Crystal; System; Theory; Remark; Result
hydroxylated monoclinic HfO2(-111), with 2.3 terminal OH, 2.3 bridging OH and 2.3 H2O per nm²; one impact of a neutral 50 eV Ar atom, incident along the normal, aimed at a point 0.1 Å from the highest Hf atom, on a line that passes 1.78 Å from O 1.0 Å below the top and 0.10 Å from Hf 2.1 Å below the top, slab at 0 K, depths below the host's highest atom, negative above it; r²SCAN molecular dynamics; "the pseudopotentials make the closest collision's repulsion too high; one trajectory, not a mean"; "distance of the incident particle from the nearest target atom 26.8 fs into the simulation 1.67 angstrom; distance of the incident particle from the nearest target atom 34.1 fs into the simulation 2.63 angstrom; distance of the incident particle from the nearest target atom 40.6 fs into the simulation 3.09 angstrom; distance of the incident particle from the nearest target atom 47 fs into the simulation 3.18 angstrom; distance of the incident particle from the nearest target atom 53.4 fs into the simulation 3.38 angstrom"
(100)-oriented silicon with 13.5 × 10¹⁴ fluorine atoms/cm² added to its bare p(2×2) asymmetric-dimer surface; one impact of a neutral 5 eV F atom, normal incidence (θ = 0°), target point 0.1 Å from the highest Si atom, passing 1.30 Å from F 0.8 Å above the top and 1.50 Å from F 0.6 Å above the top, slab held at 0 K, depth below the uppermost host atom (negative values above it); r²SCAN molecular dynamics; one trajectory, not a mean; "distance of the incident particle from the nearest target atom 58.6 fs into the simulation 2.44 angstrom; distance of the incident particle from the nearest target atom 84.7 fs into the simulation 2.04 angstrom; distance of the incident particle from the nearest target atom 108.1 fs into the simulation 1.71 angstrom; distance of the incident particle from the nearest target atom 142 fs into the simulation 1.98 angstrom; distance of the incident particle from the nearest target atom 198.2 fs into the simulation 2.15 angstrom; distance of the incident particle from the nearest target atom 223.9 fs into the simulation 1.71 angstrom"
bare MgO(100); one impact of a neutral 25 eV Ar atom, incident along the normal, aimed at a point 0.1 Å from the highest atom, which is O, on a line that passes 0.09 Å from O at the top and 0.10 Å from Mg 2.1 Å below the top, slab at 0 K, depths below the host's highest atom, negative above it; r²SCAN molecular dynamics; one trajectory, not a mean; "distance of the incident particle from the nearest target atom 59.8 fs into the simulation 2.48 angstrom; distance of the incident particle from the nearest target atom 81.1 fs into the simulation 2.84 angstrom; distance of the incident particle from the nearest target atom 98.6 fs into the simulation 2.90 angstrom; distance of the incident particle from the nearest target atom 116.4 fs into the simulation 2.68 angstrom; distance of the incident particle from the nearest target atom 131.4 fs into the simulation 2.91 angstrom; distance of the incident particle from the nearest target atom 146.4 fs into the simulation 3.49 angstrom"
freestanding monolayer h-BN; one impact of a neutral 25 eV Ne atom, normal incidence, aim point 0.1 Å from the highest-lying B, line–atom distances 0.10 Å (B, at top) and 1.38 Å (N, at top), 0 K, depth = distance below the highest host atom, negative when above; r²SCAN molecular dynamics; one trajectory, not a mean; "distance of the incident particle from the nearest target atom 0.8 fs into the simulation 3.02 angstrom; distance of the incident particle from the nearest target atom 5 fs into the simulation 2.37 angstrom; distance of the incident particle from the nearest target atom 9.3 fs into the simulation 1.74 angstrom; distance of the incident particle from the nearest target atom 14.5 fs into the simulation 1.11 angstrom; distance of the incident particle from the nearest target atom 16.4 fs into the simulation 1.05 angstrom; distance of the incident particle from the nearest target atom 34.2 fs into the simulation 2.59 angstrom"
rearranged form of amorphous Si3N4 with F and NH; one impact of a neutral 25 eV He atom, incident along the normal, aimed at a point 0.1 Å from the highest Si atom, on a line that passes 0.69 Å from F 0.6 Å above the top and 0.10 Å from Si 0.8 Å below the top, slab at 0 K, depths below the host's highest atom, negative above it; r²SCAN molecular dynamics; "one trajectory, not a mean; a learned potential made the glass"; "distance of the incident particle from the nearest target atom 0.4 fs into the simulation 2.82 angstrom; distance of the incident particle from the nearest target atom 2.2 fs into the simulation 2.20 angstrom; distance of the incident particle from the nearest target atom 4.1 fs into the simulation 1.60 angstrom; distance of the incident particle from the nearest target atom 6.1 fs into the simulation 1.09 angstrom; distance of the incident particle from the nearest target atom 7.1 fs into the simulation 1.00 angstrom; distance of the incident particle from the nearest target atom 8.7 fs into the simulation 1.19 angstrom"